Simulation summary

MoOCl3* → MoCl3* + O* on Mo(110) precovered with 14.3 Al/nm², in-plane cell area 1.12 nm² by rev-vdW-DF2 (remark: this method missed its lab check on clean surfaces' barriers; it may split as it lands; further bonds break past the saddle) -> forward activation barrier from the adsorbed reactant 0.30 eV
NHN* dissociation to N2* + H* at the (111) surface of platinum by optB88-vdW//rev-vdW-DF2 (remark: the same calculation in rev-vdW-DF2 missed its lab check; the saddle is mainly another motion than the bond's breaking) -> forward activation barrier from the adsorbed reactant 0.72 eV
reaction Si2H6* → 2 SiH3* on Ni-terminated δ-Ni2Si(100) (axes b < a < c) precovered with 13.4 Si per nm², in-plane cell area 1.05 nm² by RPBE//rev-vdW-DF2 (remark: the reactant is unbound in this method, so this means little) -> forward activation barrier from the adsorbed reactant 1.19 eV
the reaction CH2CNHCH* → CH2CNHC* + H* on Ni(111) by optB88-vdW//rev-vdW-DF2 (remark: the same calculation in rev-vdW-DF2 missed its lab check) -> forward activation barrier from the adsorbed reactant 0.82 eV
Rh(100) surface reaction cyclo[C(CO)CHCHCHCH](ad) → cyclo[CCHCHCHCH](ad) + CO(ad) by rev-vdW-DF2 (remark: this method missed its lab check) -> forward activation barrier from the adsorbed reactant 0.80 eV, energy of the activated complex relative to the reactant in the gas phase -3.12 eV
reaction IrCl3* → IrCl2* + Cl* on Si-terminated IrSi(011) (axes b < a < c) precovered with 3.8 N(CH3)2 per nm², in-plane cell area 1.57 nm² by optB88-vdW//rev-vdW-DF2 (remark: the same calculation in rev-vdW-DF2 missed its lab check on clean surfaces' barriers; the layer rearranges into a higher form than its reference, and a lower one may exist; an adsorbed state may be short-lived; it may split as it lands; the saddle has no imaginary mode on a rigid slab; an earlier saddle may be higher) -> forward activation barrier from the adsorbed reactant 0.13 eV
the reaction Hf(CH3OH)(MeCp)2(NH2)* → Hf(MeCp)2(NH2)* + CH3OH* on Hf/N-terminated HfN(100) by rev-vdW-DF2 (remark: this method missed its lab check) -> forward activation barrier from the adsorbed reactant 0.55 eV
the reaction chd* → cyclo[CH2CHCHCHCHCH]* + H* on Ru(0001) precovered with 11.8 F per nm², 1.02 nm² cell, chd: 1,3-cyclohexadiene by r2SCAN+rVV10//rev-vdW-DF2 (remark: the same calculation in rev-vdW-DF2 missed its lab check on clean surfaces' barriers; includes a transfer of charge that depends on the cell, and is probably overstated; the barrier may be too low, as DFT didn't follow the whole path) -> forward activation barrier from the adsorbed reactant 0.68 eV
the reaction SiH3CH3* → SiH2CH3* + H* on Si-terminated tetragonal MoSi2(112) precovered with 6.5 Br per nm², 1.24 nm² cell by r2SCAN+rVV10//rev-vdW-DF2 (remark: the same calculation in rev-vdW-DF2 missed its lab check on clean surfaces' barriers; the surface itself rearranges; the layer has a lower arrangement that the search missed; the layer rearranges into a higher form than its reference, and a lower one may exist) -> forward activation barrier from the adsorbed reactant 1.13 eV
splitting of adsorbed Ir(acac)(CO)2 into Ir(acac)(CO)* and CO* on the (100) surface of iridium, acac: acetylacetonate by rev-vdW-DF2 (remark: this method missed its lab check; the barrier may be too low, as DFT didn't follow the whole path; it probably has a faster way to split) -> forward activation barrier from the adsorbed reactant 0.07 eV, energy of the activated complex relative to the reactant in the gas phase -3.40 eV
scission of surface-bound CNH into surface-bound NH and a carbon adatom on the Al/Ru termination of RuAl(110) by optB88-vdW//rev-vdW-DF2 (remark: the same calculation in rev-vdW-DF2 missed its lab check) -> forward activation barrier from the adsorbed reactant 0.97 eV
the reaction HCHO* → CH2* + O* on Al-terminated Ni2Al3(10-11) by RPBE//rev-vdW-DF2 -> forward activation barrier from the adsorbed reactant 0.97 eV, energy of the activated complex relative to the reactant in the gas phase -1.05 eV